Simulation summary

Q: What does rev-vdW-DF2 give for the reaction Ir(C2H4)2(Cp)* → Ir(C2H4)(Cp)* + C2H4* on Ir(111) precovered with 5.6 CO per nm² (1.61 nm² cell) (remark: DFT didn't follow the whole path)?
A: The length of the breaking Ir-C bond in the transition state is 3.18 Å, the ν<sub>imag</sub> of the transition state (magnitude, slab frozen) is 56 1/cm, the total net Bader charge of the adsorbed species in the TS geometry is 0.42 e and the ZPE difference between transition state and initial state is -0.04 eV.